Computed values

With PBEsol, we obtain for TiTa₂Mo₅ [I4/mmm] an electronic DOS in a window of about ±0.4 eV centered on the Fermi energy of 0.780 states/eV per atom.
With BLYP, we obtain for a neutral vacant arsenic site (Va(As)) in AuGeAs₂ [I4̄2d] (simulation box of 32 atoms) an electronic DOS in a window of about ±0.4 eV centered on the Fermi energy of 0.430 states/eV per atom.
With N12, we obtain for L12 ZrAl3 [Pm-3m] an electronic DOS in a window of about ±0.4 eV centered on the Fermi energy of 0.421 states/eV per atom.
With HSE06, we obtain for a neutral vacant tin site (Va(Sn)) in Y₁₀Sn₃As₃ [P6̄2m] (simulation box of 32 atoms) an electronic DOS in a window of about ±0.4 eV centered on the Fermi energy of 0.618 states/eV per atom.
Calculations on Si substituting for Ge (site 7 of 7) in SnGe7 [Imm2] (1 in 28) with HISS yield an electronic DOS in a window of about ±0.4 eV centered on the Fermi energy of 0.019 states/eV per atom.
Calculations on cobalt incorporated on the palladium sublattice (Co(Pd)) in Fe₃Pd₄Ni [C2/m] (1 of 16 replaced) with HSE03 (remark: doubtful: the cells may be in different spin or electronic states, so their differences needn't come from the stated change) yield an electronic DOS in a window of about ±0.4 eV centered on the Fermi energy of 0.334 states/eV per atom, a near-EF spin polarization of -41.46 %, a total magnetization of the cell of 50.12 Bohr magnetons and a largest local spin magnetic moment μ_spin of 3.644 Bohr magnetons.
With r²SCAN+rVV10, we obtain for gold incorporated on the platinum sublattice (Au(Pt)) (site 1 of 4) in V₂Pt₉Ag [P4/mmm] (1 of 18 replaced) an electronic DOS in a window of about ±0.4 eV centered on the Fermi energy of 0.808 states/eV per atom, a near-EF spin polarization of 29.55 % and a largest local spin magnetic moment μ_spin of 1.325 Bohr magnetons.
With r²SCAN+SOC, we obtain for Bi substituting for Hf (next to 3 N) in Hf3Zr3CN3 [Cm] (1 in 9) an electronic DOS in a window of about ±0.4 eV centered on the Fermi energy of 0.390 states/eV per atom.
With BEEF-vdW, we obtain for lead incorporated on the tin sublattice (Pb(Sn)) in Cu₁₀Sn₃ [P6₃/m] (1 of 6 replaced) an electronic DOS in a window of about ±0.4 eV centered on the Fermi energy of 0.232 states/eV per atom.
Calculations on ordered YSe₀.₇₅S₀.₂₅ [Pm3̄m] with r2SCAN yield an electronic DOS in a window of about ±0.4 eV centered on the Fermi energy of 0.487 states/eV per atom.
With HSE06, we obtain for Ta substituting for Nb (site 3 of 4) in Nb4IrPd3Si4 [Pm] (1 in 8) an electronic DOS in a window of about ±0.4 eV centered on the Fermi energy of 0.371 states/eV per atom.
Calculations on scandium arsenide [P6₃/mmc] with mBEEF yield an electronic DOS in a window of about ±0.4 eV centered on the Fermi energy of 0.114 states/eV per atom.
With HSE06, we obtain for phosphorus incorporated on the selenium sublattice (P(Se)) (site 4 of 4) in W₃ReSe₈ [Imm2] (1 of 16 replaced) an electronic DOS in a window of about ±0.4 eV centered on the Fermi energy of 0.147 states/eV per atom.
Calculations on a neutral Sr vacancy in Sr2Pd4AuGa3 [P-4m2] (30-atom cell) with r2SCAN yield an electronic DOS in a window of about ±0.4 eV centered on the Fermi energy of 0.394 states/eV per atom.
Calculations on Ti₃MoN₂ [C2/m] with r²SCAN+SOC yield an electronic DOS in a window of about ±0.4 eV centered on the Fermi energy of 0.552 states/eV per atom.
Calculations on a neutral vacant cobalt site (Va(Co)) (site 1 of 4) in TiV₂Co₉ [P4/mmm] (simulation box of 48 atoms) with r2SCAN yield an electronic DOS in a window of about ±0.4 eV centered on the Fermi energy of 0.969 states/eV per atom.